formula	case	method	remark	result
Ru(0001) clean surface	reaction Cu(acac)2 → Cu(acac)* + acac* (dissociative adsorption), 1.01 nm² slab cell	r²SCAN+rVV10	crowded by its periodic images; the saddle covers only a later part of the step; the saddle covers only part of the step	Bader charge of the reacting Cu atom at the transition state 0.66 e
amorphous SiO2 with 4.1 F per nm²	ligand transfer F* + BCl3 → Cl* + BFCl2, which hands Cl to a top Si atom (originally bonded to 3 O and 1 F), 1.45 nm² cell	r²SCAN+rVV10	this method missed its lab check on barriers; one patch of a glass that a learned potential made	activation barrier (from the adsorbed state) 1.59 eV; transition-state energy (relative to the separated reactants) 1.12 eV; reverse barrier (from the adsorbed products) 1.36 eV; overall barrier (largest rise from any state to a later one, desorption included) 1.59 eV
gas-phase reaction Sn(NMe2)2 → Sn(NMe2) + NMe2	-	CCSD(T)//PBE0-D3(BJ)	not checked against measurements	bond dissociation enthalpy at 298 K 252.1 kJ/mol
aqueous-phase conversion of [TeOF4(OH)]⁻ to [TeOF5]⁻ by HF with release of H2O	-	ωB97M-V/C-PCM//B3LYP-D4 with no outer waters	not checked against measurements, and ωB97M-V/SMD's mean absolute error on binding constants is 8.1 log units	log10 of the equilibrium constant at 25 °C 1.5